Computed values

r²SCAN on HSE06 geometries gives a vacancy of B next to a vacancy of N in BN in F-43m (charge +2, spin 1, about C3v symmetry, nucleus: B with 4 N at 1.56 to 1.57 Å, 3.86 Å from the atom with the most spin, mean of 6 alike) an e²qQ/h for ¹¹B of 0.08 MHz and an atomic spin population (Voronoi partitioning) of 0.004 electrons.